compound, space group, case, functional, remark, result
dissociative attachment process e + Si(SiH3)Cl2 → Cl + Si(SiH3)Cl⁻ in the gas phase, -, -, B2GP-PLYP-D3(BJ)//ωB97X-D3(BJ), not checked against measurements, thermochemical reaction threshold ΔE(0 K) 1.97 eV
"adsorption structure of HF on dehydrated a-SiO2 bearing 1.4 free OH nm⁻² and strained, surface-exposed silicon atoms", -, associative (non-dissociative) adsorption at 0.69 nm⁻², RPA@PBEsol//r²SCAN+rVV10, "not checked against measurements; one small patch, and a learned potential made the glass; the surface is metastable, as it has a lower form", adsorption energy E_ads (negative = exothermic) -0.57 eV
gaseous Ni(PF3)3, -, name: tris(trifluorophosphine)nickel, ωB97M-V//ωB97X-D3(BJ), not checked against measurements, vertical electron affinity 1.16 eV; adiabatic electron affinity 1.62 eV; VDE (anion) 2.03 eV
Cl at a (10-12)[1-210] STGB in hcp Ru, -, "replacing Ru, 1.46 solute atoms per nm²", r2SCAN, -, "minimum Cl-Ru distance 2.28 Å; Q_Bader of solute Cl -0.54 e; increase in normal expansion over the pure, solute-free grain boundary -0.01 Å"
"TiBr4/H/Si0.5Ge0.5(100)-(2×1) with 1 ML H, i.e. one H per surface dimer atom", -, associative (non-dissociative) adsorption at 0.82 nm⁻², RPBE-D3//r²SCAN+rVV10, not checked against measurements; one random arrangement of the alloy, adsorption energy E_ads (negative = exothermic) -0.50 eV
LuPdAl, P-62m, -, LAK, not checked against measurements; the lattice has imaginary phonons at 295 K in one or more functionals, "Sharvin conductance per unit area through the (0001) plane 0.748 ×10¹⁵ S/m²; Sharvin conductance per unit area through the (10-10) plane 0.453 ×10¹⁵ S/m²; Sharvin conductance per unit area through the (11-20) plane 0.460 ×10¹⁵ S/m²; Sharvin conductance per unit area through the (10-11) plane 0.749 ×10¹⁵ S/m²; ballistic conductance per area, mean over all planes 0.620 ×10¹⁵ S/m²"
amorphous In-Ga-Zn oxide (In:Ga:Zn = 1:1:4), -, "O atom (bonded to 3 Zn; to 1 In and 3 Zn without the defect; 2.39 Å from the defect) at interstitial H (charge -1; as a hydroxyl; nearest metals In at 2.4 Å, Zn at 2.5 Å, In at 2.6 Å, Zn at 2.6 Å and Ga at 3.5 Å)", r2SCAN, "not checked against measurements; a learned potential made the glass; it may ionize in a larger cell; metals trap two of the electrons, and in HSE06 such forms are almost never as stable as charge +1; without the cell's charged background, about 0.2 eV higher per unit of positive charge; with the core hole its sign may differ", "O 1s binding energy shift in the initial-state approximation, relative to the O mean in the pristine film -0.49 eV; defect-induced initial-state shift in the O 1s binding energy of the same atom -0.46 eV"
monolayer of MoS2, -, "one impact of a neutral 5 eV H atom, incident along the normal, on a line that passes 1.44 Å from S at the top and 1.89 Å from S at the top, slab at 0 K, depths below the host's highest atom, negative above it", r²SCAN molecular dynamics, "one trajectory, not a mean", kinetic energy of the target slab 0.3 fs into the simulation 0.00 eV; kinetic energy of the target slab 2.3 fs into the simulation 0.00 eV; kinetic energy of the target slab 4.3 fs into the simulation 0.00 eV; kinetic energy of the target slab 6.3 fs into the simulation 0.00 eV; kinetic energy of the target slab 8.3 fs into the simulation 0.01 eV; kinetic energy of the target slab 10.5 fs into the simulation 0.02 eV
regular near-interface Si-Si bond in SiO2/Si(001) after S addition (model 2), -, "depth in Si = 1.9 Å, relative to interface 1", HSE06, one site in one model; shallow levels aren't counted; the passivant doesn't stay bonded at the defect; the defect moves or rebonds away from this site, defect charge stable across the Si bandgap 0.00 e
H_i near the interface of Si0.5Ge0.5 pseudomorphically grown on Si(001), -, "in the Si0.5Ge0.5, 7.4 Å from interface 1, relaxed at charge +1 with bonds to 1 Ge + 1 Si and at charge -1 with bonds to 1 Si", HSE06, one site in one model; shallow levels aren't counted, stable charge state at the VBM of Si0.5Ge0.5 1 e; stable defect charge state at EF = EC of Si0.5Ge0.5 -1 e
RhSi, Pnma, "N diffusing interstitially, along [010], the fastest diffusion direction", r²SCAN + harmonic transition-state theory, not checked against measurements, "log₁₀[D(100 °C)/(m² s⁻¹)] -18.3; log₁₀[D(400 °C)/(m² s⁻¹)] -13.0; log₁₀[D(800 °C)/(m² s⁻¹)] -10.5; diffusion Ea (local Arrhenius slope, 400 °C) 0.89 eV; log10 of the diffusion pre-exponential factor D0 (m²/s) at 400 °C -6.4"
4H-SiC, -, "P–N complex (P_Si–N_i), 4H polytype, charge +1, spin 1/2, on the quasi-cubic site of Si, about C1 symmetry, nucleus: P with 4 C at 1.73 to 1.82 Å, part of the defect, 1.73 Å from the atom with the most spin", PBEsol on HSE06 geometries, the isotropic part lacks core polarization; in a test radical the isotropic part was over 25% off the all-electron value, A_iso(³¹P) -55.8 MHz; b(³¹P) (A∥ = a + 2b) -2.62 MHz